Computed values

We ran HSE06 on the (011̄2) facet of icosahedral boron arsenide (B₆As) (3 B termination above As, from the bulk band edges) and found that its CBM depth below vacuum is 3.0 eV. When the (101) facet of BaCe₂FeS₅ (No. 140) (1.5 S (out of 2 S) termination above Ce, from the bulk band edges) is calculated with r2SCAN, the CBM depth below vacuum is 4.4 eV. When the (100) facet of NaH₂AsO₄·H₂O (No. 11) (half a layer of Na termination above 2 O, from the bulk band edges) is calculated with HSE06, the CBM depth below vacuum is 1.5 eV. We ran r2SCAN on the (101̄0) facet of alpha-Al₄SiC₄ (Al₃C₂ termination above Al₂Si₂C₄, from the bulk band edges) and found that its CBM depth below vacuum is 3.1 eV. When the (101̄1) facet of Ba₅As₃ (No. 193) (Ba termination above As, from the bulk band edges) is calculated with HSE06, the CBM depth below vacuum is 2.4 eV. When the (010) facet of monoclinic dibarium magnesium disilicate (2 Ba termination above 2 O, from the bulk band edges) is calculated with HSE06, the CBM depth below vacuum is -1.3 eV. We ran r2SCAN on the (100) facet of La₅Nb₂O₁₂ (No. 12) (2 La termination above 4 O, from the bulk band edges) (remark: The ionisation energy lies outside the usual range, so it may be wrong) and found that its CBM depth below vacuum is 0.6 eV. When the (010) facet of K₂NaInSb₂ (No. 64) (K termination above Sb, from the bulk band edges) is calculated with r2SCAN+rVV10, the CBM depth below vacuum is 1.5 eV.